{"compound": "LaAsTe", "space_group": "Pnma", "method": "r2SCAN+rVV10 shifted to the HSE06 gap", "n_∞": 3.97, "electronic contribution to the dielectric constant": 15.8, "589 nm refractive index": 4.05, "long-wavelength Δn": 0.483, "Δn at 589 nm": 0.606, "photon energy hν at the 1 per micron onset of direct absorption [eV]": 0.50}
{"compound": "ZnTl₂K₂F₆", "space_group": "C2/m", "method": "r2SCAN shifted to the HSE06 gap", "n_∞": 1.66, "electronic contribution to the dielectric constant": 2.75, "589 nm refractive index": 1.69, "long-wavelength Δn": 0.038, "Δn at 589 nm": 0.051, "Abbe number V_d": 27}
{"compound": "Cs₃SeO₄F", "space_group": "I4/mcm", "method": "r2SCAN shifted to the HSE06 gap", "n_∞": 1.62, "electronic contribution to the dielectric constant": 2.63, "589 nm refractive index": 1.64, "long-wavelength Δn": 0.006, "Δn at 589 nm": 0.006, "Abbe number V_d": 61}
{"compound": "HfPb₂S₄", "space_group": "Pbam", "method": "r2SCAN shifted to the HSE06 gap + SOC", "n_∞": 3.15, "electronic contribution to the dielectric constant": 9.93, "589 nm refractive index": 3.78, "long-wavelength Δn": 0.312, "Δn at 589 nm": 0.570, "photon energy hν at the 1 per micron onset of direct absorption [eV]": 1.73}
{"compound": "Ba₂CsBr₅", "space_group": "P2₁/c", "method": "r2SCAN+rVV10 shifted to the HSE06 gap", "n_∞": 1.80, "electronic contribution to the dielectric constant": 3.23, "589 nm refractive index": 1.83, "long-wavelength Δn": 0.011, "Δn at 589 nm": 0.011, "Abbe number V_d": 35}
{"compound": "BaCrF4", "space_group": "I4/mcm", "method": "r2SCAN+U shifted to the HSE06 gap", "n_∞": 1.51, "electronic contribution to the dielectric constant": 2.29, "589 nm refractive index": 1.52, "long-wavelength Δn": 0.008, "Δn at 589 nm": 0.010, "Abbe number V_d": 70}
{"compound": "ThCeBa₂N₄", "space_group": "P2/m", "method": "r2SCAN shifted to the HSE06 gap", "n_∞": 2.82, "electronic contribution to the dielectric constant": 7.93, "589 nm refractive index": 2.98, "long-wavelength Δn": 0.095, "Δn at 589 nm": 0.241, "photon energy hν at the 1 per micron onset of direct absorption [eV]": 1.29}
{"compound": "C₁₀H₁₀Cl₂Cr₂N₂O₆", "space_group": "P2₁/c", "method": "r2SCAN+rVV10 shifted to the HSE06 gap", "n_∞": 1.91, "electronic contribution to the dielectric constant": 3.66, "589 nm refractive index": 1.98, "long-wavelength Δn": 0.202, "Δn at 589 nm": 0.221, "Abbe number V_d": 18}
{"compound": "PuHgLi₂Cl₈", "space_group": "P2/m", "method": "r2SCAN+rVV10 shifted to the HSE06 gap", "n_∞": 1.91, "electronic contribution to the dielectric constant": 3.66, "589 nm refractive index": 2.01, "long-wavelength Δn": 0.137, "Δn at 589 nm": 0.210, "photon energy hν at the 1 per micron onset of direct absorption [eV]": 2.29}
{"compound": "Ba5As4", "space_group": "Cmce", "method": "r2SCAN+rVV10 shifted to the HSE06 gap", "n_∞": 2.95, "electronic contribution to the dielectric constant": 8.68, "589 nm refractive index": 3.63, "long-wavelength Δn": 0.023, "Δn at 589 nm": 0.238, "photon energy hν at the 1 per micron onset of direct absorption [eV]": 1.56}
{"compound": "CoTlCs₂F₆", "space_group": "Immm", "method": "r2SCAN+U shifted to the HSE06 gap", "n_∞": 1.70, "electronic contribution to the dielectric constant": 2.90, "589 nm refractive index": 1.76, "photon energy hν at the 1 per micron onset of direct absorption [eV]": 2.68, "calculated energy difference ΔE (absorption onset minus band gap) [eV]": 0.03, "photon energy hν at the 10 per micron onset of direct absorption [eV]": 3.83}
{"compound": "K₂IF", "space_group": "P4/nmm", "method": "r2SCAN shifted to the HSE06 gap + SOC", "n_∞": 1.64, "electronic contribution to the dielectric constant": 2.70, "589 nm refractive index": 1.67, "long-wavelength Δn": 0.015, "Δn at 589 nm": 0.017, "Abbe number V_d": 32}